Q: What does r2SCAN give for $\mathrm{Ca_{Zr}}$ in zirconia (ZrO$_{2}$) (space group Pca2$_{1}$) (dopant: Ca, 25%)?
A: The total spin magnetic moment of the cell is 2 μB and the max. atomic spin moment m$_{s}$ is 0.638 μB.

Task: estimate the HSE06 result for $\mathrm{Cd_{In}}$ in LaAgInGa (space group F-43m) (dopant: Cd, 25%) (remark: doubtful).
Answer: total spin magnetic moment of the cell 1 μB

Q: What does PBEsol give for Sb substituting for Ge in Co4Ga3Ge (space group R3) (1 in 4) (remark: doubtful: two programs disagree under PBEsol)?
A: The total spin magnetic moment of the cell is 8.683 μB.

Task: estimate the TASK result for $\mathrm{Ru_{W}}$ in scheelite-type barium tungstate (space group I4$_{1}$/a) (dopant: Ru, 25%).
Answer: total spin magnetic moment of the cell 2 μB and max. atomic spin moment m$_{s}$ 1.149 μB

Task: estimate the r2SCAN result for Sb substituting for Ca in Ca2Al2O5 (space group Ima2) (1 in 8).
Answer: total spin magnetic moment of the cell 1 μB

Task: estimate the revTPSS result for $\mathrm{V_{In}}^{×}$ (site 2 of 6) in ordered InP$_{0.875}$As$_{0.125}$ (space group Amm2) (simulation box of 32 atoms) (remark: doubtful).
Answer: total spin magnetic moment of the cell 0.185 μB and max. atomic spin moment m$_{s}$ 0.016 μB

Q: What does r2SCAN+D4 give for a neutral Al vacancy (site 2 of 4) in InGaAl4P6 (space group P3m1) (36-atom cell)?
A: The total spin magnetic moment of the cell is 2.995 μB and the max. atomic spin moment m$_{s}$ is 0.395 μB.

Q: What does r2SCAN+rVV10 give for Cl substituting for Se (site 1 of 3) in K2GeSe3 (space group P-1) (1 in 18)?
A: The total spin magnetic moment of the cell is 1 μB and the max. atomic spin moment m$_{s}$ is 0.206 μB.

Task: estimate the PBEsol result for a neutral N vacancy (next to 3 Y and 1 Zn) in Y6ZnGeN8 (space group P-42m) (32-atom cell) (remark: doubtful).
Answer: total spin magnetic moment of the cell 0.406 μB and max. atomic spin moment m$_{s}$ 0.013 μB

Q: What does EV93 give for $\mathrm{Pt_{Ga}}$ in zinc-blende gallium nitride (1/27 substitution)?
A: The total spin magnetic moment of the cell is 3 μB and the max. atomic spin moment m$_{s}$ is 1.375 μB.

Q: What does rVV10 give for $\mathrm{Y_{Mo}}$ in molybdenite (molybdenum disulfide) (space group P6$_{3}$/mmc) (1/8 substitution) (remark: doubtful: the moment doesn't fit the electron count, so bands are partly filled on this k-mesh)?
A: The total spin magnetic moment of the cell is 2.062 μB and the max. atomic spin moment m$_{s}$ is 0.338 μB.

Task: estimate the r2SCAN result for $\mathrm{V_{Si}}^{×}$ in LiTiIrSi (space group F-43m) (simulation box of 64 atoms).
Answer: total spin magnetic moment of the cell 2 μB and max. atomic spin moment m$_{s}$ 0.150 μB

Q: What does HSE06 give for $\mathrm{Mg_{Mn}}$ (next to 6 Al and 6 Mn) in gamma2-Mn$_{5}$Al$_{8}$ (1/10 substitution) (remark: doubtful)?
A: The total spin magnetic moment of the cell is 29.89 μB.

Q: What does MS-PBEl give for $\mathrm{P_{O}}$ in molybdenum oxytrichloride (MoOCl$_{3}$) (space group C2) (1/6 substitution)?
A: The total spin magnetic moment of the cell is 5 μB and the max. atomic spin moment m$_{s}$ is 0.820 μB.

Task: estimate the MGGAC result for $\mathrm{V_{H}}^{×}$ (site 2 of 3) in LiH$_{3}$Se$_{2}$O$_{6}$ (space group P1) (simulation box of 72 atoms).
Answer: total spin magnetic moment of the cell 1.024 μB and max. atomic spin moment m$_{s}$ 0.304 μB

Task: estimate the PBEsol result for $\mathrm{Pb_{In}}$ in barium indate (Ba$_{2}$In$_{2}$O$_{5}$) (space group C2/m) (1/8 substitution) (remark: doubtful: the moment doesn't fit the electron count, so bands are partly filled on this k-mesh).
Answer: total spin magnetic moment of the cell 0.889 μB and max. atomic spin moment m$_{s}$ 0.187 μB

Q: What does r2SCAN+D3(BJ) give for $\mathrm{V_{In}}^{×}$ (site 6 of 8) in ordered InP$_{0.625}$As$_{0.375}$ (space group P3m1) (simulation box of 48 atoms) (remark: doubtful: the moment doesn't fit the electron count, so bands are partly filled on this k-mesh)?
A: The total spin magnetic moment of the cell is 2.034 μB and the max. atomic spin moment m$_{s}$ is 0.327 μB.

Task: estimate the r2SCANh result for Au substituting for Pt (site 2 of 5) in Ti5Pt5Ge3Si2 (space group R3m) (6.67% Au) (remark: doubtful).
Answer: total spin magnetic moment of the cell 1 μB and max. atomic spin moment m$_{s}$ 0.277 μB

Q: What does HSE06 give for $\mathrm{Na_{Sr}}$ in Sr$_{3}$Al$_{3}$Ge$_{2}$SbO$_{14}$ (space group P321) (1/6 substitution)?
A: The total spin magnetic moment of the cell is 1 μB.

Q: What does r2SCAN give for $\mathrm{Sb_{S}}$ (site 2 of 2) in scandium(III) sulfide (Sc$_{2}$S$_{3}$) (space group Fddd) (1/24 substitution)?
A: The total spin magnetic moment of the cell is 1 μB and the max. atomic spin moment m$_{s}$ is 0.370 μB.

Q: What does r2SCAN+D3(BJ)-ATM give for $\mathrm{K_{i}}^{×}$ in Rb$_{2}$K$_{2}$OBr$_{2}$ (space group I4/mmm) (simulation box of 35 atoms) (remark: doubtful)?
A: The total spin magnetic moment of the cell is 0.001 μB and the max. atomic spin moment m$_{s}$ is 0.000 μB.

Q: What does r2SCAN+D3(BJ)-ATM give for Sn substituting for P in LiPVO4F (space group P-1) (1 in 4)?
A: The total spin magnetic moment of the cell is 7 μB and the max. atomic spin moment m$_{s}$ is 1.616 μB.

Q: What does WC give for $\mathrm{Mo_{Pt}}$ in tetragonal platinum(II) sulfide (dopant: Mo, 12.5%) (remark: doubtful: the moment doesn't fit the electron count, so bands are partly filled on this k-mesh)?
A: The total spin magnetic moment of the cell is 3.582 μB and the max. atomic spin moment m$_{s}$ is 2.864 μB.

Q: What does TASK give for $\mathrm{Cs_{Ba}}$ (6-fold site) in monoclinic barium orthotitanate (1/8 substitution)?
A: The total spin magnetic moment of the cell is 1 μB and the max. atomic spin moment m$_{s}$ is 0.451 μB.